Simulation summary

Tl₃Tm₂BiSe₆ [C2/m, monoclinic] by r²SCAN+rVV10 => electron density of states mass 0.46 m_e, effective density of conduction states at 300 K 7.8e+18 per cm³, distance to the next conduction band 0.84 eV, hole mass 0.34 m_e, hole density of states mass 0.37 m_e, effective density of valence states at 300 K 5.6e+18 per cm³
AlVTe₂O₈ [P2₁/c, monoclinic] by r²SCAN+rVV10 => gap slope with pressure -68.2 meV/GPa, calculated gap slope with log volume 3.36 eV, calculated least direct gap slope with log volume 3.19 eV, hydrostatic bulk modulus 49.2 GPa
CeAm₂N₃ [Immm, orthorhombic] by r2SCAN => wavelength (dip in reflectance) 660 nm, reflectance (dip in reflectance) 23 %
Mn₃Pd₄Sn [I4/mmm, tetragonal] by r2SCAN => interband ε2 (0.5 eV) 50, interband ε2 (0.75 eV) 45, interband ε2 (1 eV) 38, interband ε2 (1.25 eV) 39, interband ε2 (1.5 eV) 28, interband ε2 (2 eV) 21